Simulation summary

* methylated a-SiO2 representing SiOCH, with surface densities of 2.8 nm⁻² for Si-CH3 and 1.4 nm⁻² for OH, reaction O-H* + Ru(dmpd)2 → O-Ru(dmpd)* + Hdmpd (Ru(dmpd)2 = bis(2,4-dimethylpentadienyl)ruthenium), A = 1.45 nm², P = 10 Pa: transition-state theory on optB88-vdW//r2SCAN+rVV10 (remark: r2SCAN+rVV10 missed its lab check on sticking probabilities; one patch of a glass that a learned potential made; the saddle may be that of another motion; the slab may have a lower form) Arrhenius parameter Ea for the rate constant from the adsorbed state at 250 °C 1.28 eV, log10(k/s⁻¹) from the adsorbed state at 250 °C 1.2, log10 of the reverse rate constant in s⁻¹ at 250 °C 3.6, log10 of the reaction probability at 250 °C -7.0
* non-crystalline Si3N4 with 4.3 surface NH2 and 4.3 surface NH per square nanometer, reaction N-H* + Ru(tmm)(CO)3 → N-Ru(CO)3(tmm·H)* (Ru(tmm)(CO)3 = tricarbonyl(trimethylenemethane)ruthenium) at a full inhibitor layer of butylamine (bound by BuNH2 → C4H11N*; 1.7 per nm²), A = 1.16 nm², P = 10 Pa: transition-state theory on ωB97M-V//r2SCAN+rVV10 (remark: not checked against measurements; a higher saddle may lie on the way; an unconfirmed saddle; its edge-sharing tetrahedra may be unusually reactive; one patch of a glass that a learned potential made; the slab has a lower form; with estimated vibrations) Arrhenius parameter Ea for the rate constant from the adsorbed state at 250 °C 1.53 eV, log10(k/s⁻¹) from the adsorbed state at 250 °C -2.4, log10(r_fwd / s⁻¹) per site at 250 °C, reverse reaction neglected -8.6
* bare Ru(0001) slab, reaction Hf(NEtMe)4 → C12H31HfN4* + H* (by C-H scission; Hf(NEtMe)4 = tetrakis(ethylmethylamido)hafnium) at a full inhibitor layer of ethanol (bound by EtOH → C2H5O* + ½ H2; 5.7 per nm²), A = 1.57 nm², P = 10 Pa: transition-state theory on r2SCAN+rVV10 (remark: not checked against measurements; an unconfirmed saddle; the inhibitors move aside, over an unknown barrier; with estimated vibrations) Arrhenius parameter Ea for the rate constant from the adsorbed state at 250 °C 1.56 eV, log10(A / s⁻¹) for the reaction from the adsorbed state at 250 °C 9.7, log10(k/s⁻¹) from the adsorbed state at 250 °C -5.2, log10 of the reaction probability at 250 °C -19.9